First-principles data

According to SCAN, hexagonal LaRhP [P6₃/mmc] (remark: doubtful: the average over energy may be far from the value at the Fermi level itself, and can even change the other way) has a density of states N(E) averaged over approximately E_F ± 0.2 eV of 0.811 states/eV per atom.